Computed values

monoclinic ZrO2 (P21/c), Mo on Zr's site, charge 0, spin 1, about C1 symmetry; r2SCAN on HSE06 geometries; net spin on all the Mo atoms 1.59 electrons; net spin on all the O atoms 0.34 electrons; net spin on all the Zr atoms 0.06 electrons